First-principles data

formula  space group  case  method  result
LiBSe<sub>2</sub>  P3m1  -  revPBE+D3(BJ)  volume 17 Å^3/atom
palladium silicide (Pd<sub>2</sub>Si)  Fm-3m  -  GGA-PBE  near-Fermi-level density of states (DOS, window half-width ≈ 0.2 eV) 0.596 states/eV per atom; mean magnitude of the group velocity on the Fermi surface 5.446 10⁵ m/s
MnNF  Pmn2<sub>1</sub>  +2% [001] uniaxial strain  GGA-PBEsol  near-Fermi-level density of states (DOS, window half-width ≈ 0.4 eV) 0.550 states/eV per atom; spin polarisation of the electronic states near the Fermi level -34.25 %; maximum site-projected spin moment 2.906 Bohr magnetons; E<sub>strain</sub> 0.807 meV/atom; uniaxial stress (tension positive) 1.381 GPa
HfGeZr2O8  I-42m  -  MACE-MPA-0 (machine-learned potential)  volume 11 Å^3/atom